Calculated properties

HSE06 predicts that CaV3(P2O7)2 (P21/c) has a largest magnitude of the magnetisation integrated over one V-centred atomic sphere of 2.26 μ_B. r2SCAN predicts that YGa2 (No. 74) has an interband ε2 at 3 eV of 19 and an interband ε2 at 5 eV of 7.2. r2SCAN gives Pd5Au2Zn2 (No. 12) a color coordinate L* of 82, a CIELAB a* (+ red, − green) of 0.00, a colour coordinate b* of 5 and a CIE 1976 a,b chroma of 5. r2SCAN gives scandium(III) molybdate (Sc2Mo3O12) (No. 60) a conduction-band effective mass of 1.60 m₀. r²SCAN+rVV10 shifted to the HSE06 gap predicts that Cs3Sc3TiS8 (R-3m) has a RI (long-wavelength limit) of 2.41, a high-frequency dielectric constant of 5.79, a RI at 589 nm of 2.85, a long-wavelength birefringence of 0.196, a birefringence (λ = 589 nm) of 0.558 and a direct-transition absorption onset at α = 1 × 10⁴ cm⁻¹ of 2.08 eV. r2SCAN gives Ca5Sn3 (No. 193) an unscreened free-carrier plasma energy ħω_p of 1.82 eV, a minimum Drude plasma frequency over polarization directions of 1.26 eV, a lowest bulk plasmon energy of 11.11 eV, a solar energy absorption of an opaque layer of 55 %, a daylight transmittance of a 10 nm film of 29 % and a spectral width of the hyperbolic regime of 0.00 eV. r²SCAN+rVV10 predicts that CuHgI3 (No. 12) has an avg. Bader vol. (Cu) of 18.5 Å^3, an avg. Bader vol. (Hg) of 27.3 Å^3 and an avg. Bader vol. (I) of 43.8 Å^3. r2SCAN predicts that BaMg(CO3)2 (R-3) has a conduction-band effective mass of 0.97 m₀. r2SCAN gives ordered BaMg2In1.5Ga0.5 (No. 115) an average QTAIM charge of Ba of 1.20 e, an average QTAIM charge of Mg of 1.27 e, an average QTAIM charge of In of -2.03 e and an average QTAIM charge of Ga of -1.38 e. r²SCAN+rVV10 shifted to the HSE06 gap gives RbBaAsS4 (No. 11) a refractive index at 47° from [001] at a wavelength of 589 nm of 2.13, a refractive index at 589 nm in a direction 28° from the a axis of 2.18 and a b-axis refractive index at 589 nm of 2.19. r2SCAN predicts that BaPd(PO4)2 (No. 12) has a hydrostatic pressure coefficient of the energy gap of 13.9 meV/GPa, a calculated ∂Eg/∂(ln V) of -0.88 eV, a calculated direct-gap volume deformation potential aV of -1.09 eV and a hydrostatic bulk modulus of 63.6 GPa. r2SCAN gives TiMnRh2 (No. 123) a dip position in the reflection spectrum of 560 nm and a reflectivity at the bottom of the spectral dip of 50 %. r2SCAN predicts that Ba8SnGe2 (No. 12) has a Fermi-level density of states g(EF) in the presence of SOC of 0.37 per eV per atom. r²SCAN shifted to the HSE06 gap gives BaIn2F8 (No. 12) a refractive index at 34° from [001] at a wavelength of 589 nm of 1.58, a refractive index at 589 nm in a direction 25° from the a axis of 1.59 and a b-axis refractive index at 589 nm of 1.60. r2SCAN gives KTbO2 (No. 166) a formation energy from the elements of -3.01 eV atom⁻¹. r2SCAN predicts that Ag2Sc2TiS6 (P-31m) has a conduction-band effective mass parallel to the ab plane of 0.69 m₀ and an electron effective mass along c of 1.1 m₀. r2SCAN gives Gd2Tl (P63/mmc) an elastic constant C11 of 90.9 GPa, an elastic constant C12 of 51.4 GPa, an elastic constant C13 of 27.0 GPa, an elastic constant C33 of 93.7 GPa and an elastic constant C44 of 30.5 GPa. r2SCAN gives Hf3CuAl3Si2 (No. 189) a reflectance at 450 nm of 51 %, a reflectance at 550 nm of 52 %, a reflectance at 633 nm of 54 % and a reflectance at 650 nm of 54 %. r2SCAN predicts that Na3As (P63/mmc) has a bulk elastic modulus of 25 GPa. Experiment gives it a bulk modulus of 24.5 GPa (α). r²SCAN+rVV10 gives C18H12F4MnN2O6 (No. 2) a principal component of the electric field gradient at the nitrogen site of -7.61 ×10²¹ V/m², an electric field gradient asymmetry η at the nitrogen nucleus of 0.26, a magnitude of the N quadrupole coupling constant of 3.76 MHz, a highest N NQR frequency of 3.07 MHz, a principal component of the electric field gradient at the manganese site of -1.46 ×10²¹ V/m² and an electric field gradient asymmetry η at the manganese nucleus of 0.79. r2SCAN gives CdRhNpO6 (No. 163) an abs(m_spin) on Rh (SOC) of 0.41 μ_B and an abs(m_spin) on Np (SOC) of 0.98 μ_B. r2SCAN gives Y4Ni3Zn (No. 25) a reflectance at 450 nm of 54 %, a reflectance at 550 nm of 57 %, a reflectance at 633 nm of 58 % and a reflectance at 650 nm of 58 %. r²SCAN+U predicts that MnInF3 (No. 40) has an electron occupation of the 3d subshell per manganese atom of 5.1, an occupied Mn 3d band centre relative to the VBM of -2.71 eV, an electron occupation of the 5s subshell per indium atom of 1.7, an occupied In 5s band centre relative to the VBM of -1.77 eV, an electron occupation of the 5p subshell per indium atom of 0.6 and an occupied In 5p band centre relative to the VBM of -3.20 eV. r2SCAN gives Y2NS (No. 194) a mean imaginary part of the interband dielectric function from 800 to 2500 nm of 2.1.